First-principles data

Compound; Symmetry; Functional; Result
cobalt aluminum germanide Co₄AlGe₃; R3; DFT-r2SCAN; "shear modulus G 97 GPa; modulus of elasticity in tension 246 GPa"
calcium gallium oxide CaGa₄O₇; C2/c; HSE06 with spin-orbit coupling where it matters, at 300 K; density of states effective mass for electrons mde with the HSE06 hybrid functional 0.38 m0